DFT results

| Compound | Symmetry | Case | Method | Remark | Result |
|---|---|---|---|---|---|
| MnS | P63/mmc, No. 194 | - | DFT (PBEsol) | doubtful | density of states N(E) averaged over approximately EF ± 0.2 eV 0.367 states/eV per atom |
| InBP2 | P-4m2, No. 115 | biaxially strained by +1% in the (001) plane | PBE+D4 | - | calculated minimum vertical band gap 0.452 eV |
| Nb5TaP6 | Imm2, No. 44 | +2.4% biaxial (010) strain at constant perpendicular cell length | PET-OMAD-S (machine-learned potential) | - | E_strain 20.79 meV atom⁻¹; average in-plane stress (tensile positive) 8.497 GPa |
| Ni2Co4Rh | R3m, No. 160 | biaxially strained by +3% in the (0001) plane | PET-OMat-S (machine-learned potential) | - | E_strain 24.16 meV atom⁻¹; average in-plane stress (tensile positive) 10.76 GPa |